When La2HfO5 (C2/c, #15) is calculated with DFT-r2SCAN, the calculated VBM–CBM gap is 3.80 eV.
We ran DFT-HSE06 on Ba2CaMgN8 (C2) and found that its calculated VBM–CBM gap is 0.00 eV.
We ran r2SCAN+rVV10 on C6Br4O6Ru2 (C2/m, #12) (pressurized to 1 GPa) and found that its calculated VBM–CBM gap is 2.55 eV.
We ran CAM-B3LYP on YCuOSe (P4/nmm, #129) and found that its calculated VBM–CBM gap is 5.53 eV. Measurements on YCuOSe (P4/nmm) find an optical gap of 2.58 eV (polycrystal, bulk sample).
We ran DD-RSH-CAM on Y2VPO8 (I-4m2, #119) and found that its calculated VBM–CBM gap is 6.68 eV.
When W3MoS3Se5 (P3m1) (+2% biaxial strain in the (0001) plane) is calculated with HSE06+D3(BJ), the calculated VBM–CBM gap is 0.67 eV.
When ordered Cd0.5Hg0.5Te (R3m, #160) is calculated with r2SCANh, the calculated VBM–CBM gap is 0.57 eV.
When PNbO4 (I41/a, #88) is calculated with vdW-DF3-opt1, the calculated VBM–CBM gap is 0.00 eV.
We ran optB86b-vdW on AlSnTe3 (P-31m, #162) and found that its calculated VBM–CBM gap is 0.36 eV.
When W4AlC2As (P-6m2, #187) is calculated with rVV10, the calculated VBM–CBM gap is 0.00 eV.
When NaCdP (F-43m) (on the lattice of NaCdAs) is calculated with HSEsol, the calculated VBM–CBM gap is 0.55 eV.
We ran DFT-HSE06 on SrBi2O6 (P-31m) and found that its calculated VBM–CBM gap is 2.87 eV. Experimentally, it has an optical gap of 2.0 eV (diffuse reflectance).
We ran PBEsol+D3(BJ) on I2Br (P1) and found that its calculated VBM–CBM gap is 1.34 eV.
We ran DFT-HSE06 on ScCuTe2 (R3m, #160) and found that its calculated VBM–CBM gap is 0.62 eV.
When SrHOI (P63mc, #186) is calculated with DFT-HSE06, the calculated VBM–CBM gap is 4.63 eV.
We ran MS1 on CuIn3P2Se2 (P-4m2) (remark: doubtful: the gap is so narrow that the bands may be crossed or inverted) and found that its calculated VBM–CBM gap is 0.08 eV.
When MgGa2S2Te2 (C2) is calculated with DFT-HSE06, the calculated VBM–CBM gap is 2.40 eV.
When KZrAsO5 (C2/c) is calculated with r2SCAN0+SOC, the calculated VBM–CBM gap is 6.21 eV.
We ran DFT-r2SCAN on ordered Hf0.25Ti0.75Ir (Imm2, #44) and found that its calculated VBM–CBM gap is 0.00 eV.
We ran sX-LDA on KBaAs (P63/mmc, #194) and found that its calculated VBM–CBM gap is 0.69 eV.
When SrPdO3 (C2/m, #12) (+1% biaxial strain parallel to (010)) is calculated with B3PW91, the calculated VBM–CBM gap is 3.31 eV.
When SnSi5 (I-4m2, #119) (pressurized to 4.5 GPa) is calculated with DFT-r2SCAN, the calculated VBM–CBM gap is 0.36 eV.
We ran HISS on ordered Hf0.5Ti0.5Sn (P4/mmm, #123) and found that its calculated VBM–CBM gap is 0.00 eV.
We ran DFT-HSE06 on KNbO3 (Amm2, #38) (-1.2% biaxial strain parallel to (001)) and found that its calculated VBM–CBM gap is 3.46 eV.